According to DFT-r2SCAN, the (001) facet of NaSrP in Pnma, no. 62 has a γ_surf of 0.70 J m⁻². At the DFT-r2SCAN level, BaZn4O5 in I4/mcm, no. 140 shows a total magnetic moment per atom of 0.00 Bohr magnetons per atom. According to DFT-r2SCAN, LuB3O6 in Pca2_1, no. 29 (no spin) has a calculated energy band gap of 6.09 eV. According to DFT-r2SCAN, Ti7Si3 in Im-3m has a total magnetic moment per atom of 0.34 Bohr magnetons per atom. According to DFT-r2SCAN, SrNd2ZnO5 in Pna21 (no spin) has a formation energy per atom of -3.00 eV per atom. According to r²SCAN+rVV10, MnZrSe3 in R-3, no. 148 has a ρ_calc of 5.43 g/cm³, an E_compound − E_competing phases of 53 meV atom⁻¹ and a cohesive energy of the solid of 4.77 eV per atom. At the DFT-r2SCAN level, PaMnAl in Imma, no. 74 shows a formation energy per atom of -0.25 eV per atom. At the r²SCAN+rVV10 level, SiTe3 in Pna2_1, no. 33 shows a formation energy per atom of -0.05 eV per atom. According to r²SCAN+rVV10, CuNbCO5 in C2/m, no. 12 has a formation energy per atom of -1.78 eV per atom. According to DFT-HSE06, Al2SeO6 in P321, no. 150 has a formation energy per atom of -1.96 eV per atom. At the DFT-r2SCAN level, Ni4Sb3Te2 in R-3m shows a shear elastic modulus of 19 GPa and a Young's modulus of 51 GPa. At the r²SCAN+U level, FeAlRh2O6 in P-6m2, no. 187 shows a mean atomic volume of 10.3 Å^3/atom.